DFT results

When the reaction Ru(cymene)(tmm)* → Ru(cyclo[C(C(CH3)2)CHCHC(CH3)CHCH])(tmm)* + H* on Ru(0001) precovered with 5.0 H per nm² (1.59 nm² cell, cymene: p-cymene, tmm: trimethylenemethane) is calculated with harmonic transition-state theory on r²SCAN+rVV10//rev-vdW-DF2 (remark: the same calculation in rev-vdW-DF2 missed its lab check on clean surfaces' barriers; the search may have missed a lower arrangement of the layer; may be too fast, as any rise to the separated fragments isn't counted), the log₁₀ of the forward rate constant k_f (s⁻¹) at 200 °C is 12.5, the log₁₀ of the forward rate constant k_f (s⁻¹) at 300 °C is 12.6 and the log₁₀ of the forward rate constant k_f (s⁻¹) at 400 °C is 12.6.
We ran harmonic transition-state theory on r²SCAN+rVV10//rev-vdW-DF2 on the decomposition of surface-bound BH3 to surface-bound BH2 and H on Mo(110) with 1.7 coadsorbed (CH3)3CN per nm² (1.75 nm² surface supercell) (remark: the same calculation in rev-vdW-DF2 missed its lab check on clean surfaces' barriers) and found that its log₁₀ of the forward rate constant k_f (s⁻¹) at 200 °C is 11.1, its log₁₀ of the forward rate constant k_f (s⁻¹) at 300 °C is 11.6, its log₁₀ of the forward rate constant k_f (s⁻¹) at 400 °C is 11.9 and its log10 of the backward rate constant in site⁻¹ s⁻¹ at 300 °C and unit coverages is 6.9.
When the decomposition of surface-bound HCOOH to surface-bound COOH and H on Rh(111) with 3.0 coadsorbed CH2CHCH2 per nm² (1.01 nm² surface supercell) is calculated with harmonic transition-state theory on optB88-vdW//rev-vdW-DF2 (remark: the same calculation in rev-vdW-DF2 missed its lab check on clean surfaces' barriers), the log₁₀ of the forward rate constant k_f (s⁻¹) at 200 °C is 10.0, the log₁₀ of the forward rate constant k_f (s⁻¹) at 300 °C is 10.6, the log₁₀ of the forward rate constant k_f (s⁻¹) at 400 °C is 11.0 and the log10 of the backward rate constant in site⁻¹ s⁻¹ at 300 °C and unit coverages is 4.1.